Calculated properties

- dissociation of adsorbed SiH3CH3 into adsorbed SiH2CH3 and H on CH3-precovered Co/Si-terminated CoSi(100) (6.8 CH3/nm²), slab area 1.17 × 10⁻¹⁴ cm² per cell: RPBE//rev-vdW-DF2 (remark: the layer rearranges into a higher form than its reference, and a lower one may exist; the reactant is unbound in this method, so this means little) energy barrier for the surface reaction from the adsorbed initial state 0.22 eV
- CHCHCH(ads) → C2H2(ads) + CH(ads) on Rh(100): rev-vdW-DF2 (remark: this method missed its lab check) energy barrier for the surface reaction from the adsorbed initial state 0.88 eV
- H atom transfer from adsorbed CH3 to the Al-terminated NiAl(100) surface, leaving CH2*: r2SCAN+rVV10//rev-vdW-DF2 (remark: the same calculation in rev-vdW-DF2 missed its lab check) energy barrier for the surface reaction from the adsorbed initial state 1.35 eV
- Al(CH3)I2* → Al(CH3)I* + I* step on a η2-CuAl(001) slab with Al/Cu termination, Miller indices referred to axes b < c < a: optB88-vdW//rev-vdW-DF2 (remark: the same calculation in rev-vdW-DF2 missed its lab check; the saddle has no imaginary mode on a rigid slab) energy barrier for the surface reaction from the adsorbed initial state 0.34 eV, transition-state energy referenced to the vapour-phase reactant -2.03 eV
- dissociation of adsorbed cyclo[CH(CH3)CH2CH2CH2CH2] into cyclo[C(CH3)CH2CH2CH2CH2]* and H* on Ir(100): rev-vdW-DF2 (remark: this method missed its lab check) energy barrier for the surface reaction from the adsorbed initial state 0.59 eV, transition-state energy referenced to the vapour-phase reactant -0.24 eV
- loss of one H atom from adsorbed CHCHNH2 to the Co/Si-terminated CoSi2(110) surface, leaving CHCHNH* and H*: RPBE//rev-vdW-DF2 energy barrier for the surface reaction from the adsorbed initial state 0.86 eV
- reaction SiN(CH3)2* → N(CH3)2* + Si* on Ru/Si-terminated CsCl-type RuSi(110) precovered with 14.4 Si per nm², slab area 0.97 × 10⁻¹⁴ cm² per cell: r2SCAN+rVV10//rev-vdW-DF2 (remark: the same calculation in rev-vdW-DF2 missed its lab check on clean surfaces' barriers; the surface itself rearranges) energy barrier for the surface reaction from the adsorbed initial state 0.97 eV, ΔE_a,app (covered − clean), with gas-phase reference states 0.32 eV
- formation of Mo(NH)(PF3)* and PF3* from Mo(NH)(PF3)2* on the Mo/N-terminated (001) facet of β-phase Mo2N: rev-vdW-DF2 (remark: this method missed its lab check; only an estimate, as no saddle converged) energy barrier for the surface reaction from the adsorbed initial state 0.46 eV
- reaction Ni(iPr-dad)2* → Ni(iPr-dad)* + iPr-dad* on Ni/Si-terminated NiSi(010) (axes b < a < c), iPr-dad: 1,4-diisopropyl-1,4-diazabutadiene: rev-vdW-DF2 (remark: this method missed its lab check; the surface itself rearranges; the barrier may be far too high, as the path may not begin at the reactant's lowest pose; the saddle is mainly another motion than the bond's breaking) energy barrier for the surface reaction from the adsorbed initial state 0.67 eV, transition-state energy referenced to the vapour-phase reactant -2.67 eV
- decomposition of surface-bound CH3CH2OH to surface-bound CH2CH2OH and H on Mo(110) with 1.8 coadsorbed CH2CHCHCH2 per nm², slab area 1.12 × 10⁻¹⁴ cm² per cell: optB88-vdW//rev-vdW-DF2 (remark: the same calculation in rev-vdW-DF2 missed its lab check on clean surfaces' barriers; the layer has a lower arrangement that the search missed) energy barrier for the surface reaction from the adsorbed initial state 0.87 eV, reverse activation barrier from the separately adsorbed products 1.27 eV, ΔE_a,app (covered − clean), with gas-phase reference states 0.22 eV
- reaction N2H4* → 2 NH2* on Ru(0001) precovered with 1.3 chd per nm², 1.59 nm² cell, chd: 1,3-cyclohexadiene: rev-vdW-DF2 (remark: this method missed its lab check on clean surfaces' barriers; the search may have missed a lower arrangement of the layer) energy barrier for the surface reaction from the adsorbed initial state 0.32 eV, reverse activation barrier from the separately adsorbed products 2.10 eV
- Ta(CH3)3Cl2* → Ta(CH2)(CH3)2Cl2* + H* on the Al-terminated Al3Ta(110) surface with 7.2 CH3/nm² preadsorbed, slab area 1.4 × 10⁻¹⁴ cm² per cell: RPBE//rev-vdW-DF2 (remark: the layer has a lower arrangement that the search missed; a lower path may have been missed; the reactant is unbound in this method, so this means little) energy barrier for the surface reaction from the adsorbed initial state 2.82 eV
- O atom transfer from adsorbed HCHO to the Al-terminated Ni2Al3(10-11) surface, leaving CH2*: r2SCAN+rVV10//rev-vdW-DF2 (remark: the same calculation in rev-vdW-DF2 missed its lab check) energy barrier for the surface reaction from the adsorbed initial state 0.89 eV, transition-state energy referenced to the vapour-phase reactant -1.89 eV
- reaction Al(hfac)* → Al* + hfac* on Al-terminated θ-CuAl2(001) precovered with 8.2 F per nm², 1.83 nm² cell, hfac: hexafluoroacetylacetonate: r2SCAN+rVV10//rev-vdW-DF2 (remark: the same calculation in rev-vdW-DF2 missed its lab check on clean surfaces' barriers; the surface itself rearranges; the barrier may be too high, as the path starts above the reactants' lowest state; the layer rearranges into a higher form than its reference, and a lower one may exist; may include a further rebuilding of the surface) energy barrier for the surface reaction from the adsorbed initial state 1.61 eV
- loss of one F atom from adsorbed POF3 to the Pt(111) surface, leaving PF2O* and F*: r2SCAN+rVV10//rev-vdW-DF2 (remark: the same calculation in rev-vdW-DF2 missed its lab check; the saddle is mainly another motion than the bond's breaking) energy barrier for the surface reaction from the adsorbed initial state 0.59 eV, transition-state energy referenced to the vapour-phase reactant 0.13 eV
- reaction AlH(CH3)2* → Al(CH3)2* + H* on Al-terminated RuAl(100) precovered with 2.5 Me-amd per nm², 1.61 nm² cell, Me-amd: N,N'-dimethylacetamidinate: optB88-vdW//rev-vdW-DF2 (remark: the same calculation in rev-vdW-DF2 missed its lab check on clean surfaces' barriers) energy barrier for the surface reaction from the adsorbed initial state 0.93 eV, reverse activation barrier from the separately adsorbed products 0.34 eV, transition-state energy referenced to the vapour-phase reactant -0.86 eV